Simulation summary

PBEsol gives Pd3CuSn2 in Immm (remark: doubtful: it relaxed to a cell whose proportions differ from the given one's by over 8%) a density of states within about 0.2 eV of the Fermi energy of 0.386 states/eV per atom. r²SCAN predicts that orthorhombic In2Sb2PAs3 in Pmm2 (+3.38% shear deformation between [010] and [001]) (remark: doubtful) has a density of states within about 0.2 eV of the Fermi energy of 0.224 states/eV per atom. WC gives orthorhombic tantalum titanium silicide TaTiSi2 in Cmmm a density of states within about 0.2 eV of the Fermi energy of 0.544 states/eV per atom and an average electron speed at the Fermi level of 4.417 10⁵ m/s. PBEsol gives A15 Nb3Pt (+3% biaxial strain parallel to (111)) a density of states within about 0.2 eV of the Fermi energy of 1.195 states/eV per atom, a strain energy per atom of 25.91 meV atom⁻¹ and a direction-averaged in-plane stress σip (positive for tension) of 8.121 GPa. r²SCAN predicts that hexagonal hafnium carbide Hf3C2 in P63/mmc (at p = 6 GPa) has a density of states within about 0.2 eV of the Fermi energy of 0.232 states/eV per atom. optB88-vdW gives cubic intermetallic Zn3Bi2 in Pn-3m (remark: doubtful) a density of states within about 0.2 eV of the Fermi energy of 0.324 states/eV per atom. revTPSS predicts that monoclinic intermetallic W3Nb in P2/m has a density of states within about 0.2 eV of the Fermi energy of 0.370 states/eV per atom and an average electron speed at the Fermi level of 7.696 10⁵ m/s. LDA gives monoclinic copper cobalt gallium oxide CuCo2GaO4 in C2/m a density of states within about 0.2 eV of the Fermi energy of 0.308 states/eV per atom. PBE predicts that rhombohedral Ga3Al2P3Sb2 in R3m (using the Ga3Al2As3Sb2 cell parameters) (remark: doubtful) has a density of states within about 0.2 eV of the Fermi energy of 0.034 states/eV per atom. PBEsol gives hexagonal intermetallic Zr3Cu4Pb2 in P-62m a density of states within about 0.2 eV of the Fermi energy of 0.439 states/eV per atom. LDA predicts that Ni3Au5 in P4mm (remark: doubtful) has a density of states within about 0.2 eV of the Fermi energy of 0.835 states/eV per atom and a spin polarization near the Fermi level of -32.76 %. PBEsol predicts that 1T-PtSe2 in P-3m1 (at 2 GPa) has a density of states within about 0.2 eV of the Fermi energy of 0.251 states/eV per atom. r2SCAN+rVV10 gives trigonal Bi2SbTe3 in P-3m1 (-2.4% biaxial strain parallel to (0001)) (remark: doubtful) a density of states within about 0.2 eV of the Fermi energy of 0.733 states/eV per atom. WC predicts that tetragonal lead titanium iron oxide Pb2TiFeO6 in P4/mmm has a density of states within about 0.2 eV of the Fermi energy of 0.161 states/eV per atom, a spin polarization near the Fermi level of -46.56 % and a maximum local spin moment of 2.709 Bohr magnetons. PBE predicts that orthorhombic ruthenium niobium oxide RuNbO4 in Cmmm ((001) biaxial strain, ε∥ = +2%, ε⊥ = 0) has a density of states within about 0.2 eV of the Fermi energy of 0.711 states/eV per atom, a spin polarization near the Fermi level of -43.08 %, a maximum local spin moment of 0.610 Bohr magnetons, a strain energy per atom of 11.32 meV atom⁻¹ and a direction-averaged in-plane stress σip (positive for tension) of 7.588 GPa. PBE+SOC gives A7 antimony ((0001) biaxial strain, ε∥ = +2%, ε⊥ = 0) (remark: doubtful) a density of states within about 0.2 eV of the Fermi energy of 0.073 states/eV per atom. PW91 gives tetragonal intermetallic EuNaInHg in P4/nmm (remark: doubtful) a density of states within about 0.2 eV of the Fermi energy of 0.901 states/eV per atom and a spin polarization near the Fermi level of 32.57 %. r²SCAN gives cubic perovskite BaFeO3 a density of states within about 0.2 eV of the Fermi energy of 0.146 states/eV per atom, a spin polarization near the Fermi level of 42.28 % and a maximum local spin moment of 3.393 Bohr magnetons. r2SCAN+rVV10 predicts that orthorhombic Nb2CN in Imm2 (+1.5% biaxial strain parallel to (001)) has a density of states within about 0.2 eV of the Fermi energy of 0.529 states/eV per atom and an average electron speed at the Fermi level of 3.394 10⁵ m/s. PBE gives tetragonal iridium cobalt nickel silicide IrCoNiSi6 in I4mm (-3% biaxial strain parallel to (001)) a density of states within about 0.2 eV of the Fermi energy of 0.262 states/eV per atom, a strain energy per atom of 11.84 meV atom⁻¹ and a direction-averaged in-plane stress σip (positive for tension) of -4.729 GPa. PBEsol gives tetragonal lithium vanadium niobium selenide Li2VNbSe6 in P4/m (using the Li2TaNbSe6 cell parameters) a density of states within about 0.2 eV of the Fermi energy of 0.438 states/eV per atom, a spin polarization near the Fermi level of 9.26 % and a maximum local spin moment of 0.205 Bohr magnetons. PBE predicts that a sheet of CoSb2Te4 (-0.75% biaxial strain in its plane) (remark: doubtful) has a density of states within about 0.2 eV of the Fermi energy of 0.422 states/eV per atom. SCAN gives cubic niobium phosphide (NbP) in Fm-3m a density of states within about 0.2 eV of the Fermi energy of 0.707 states/eV per atom. LAK predicts that hexagonal hafnium nitride (HfN) in P63/mmc has a density of states within about 0.2 eV of the Fermi energy of 0.318 states/eV per atom.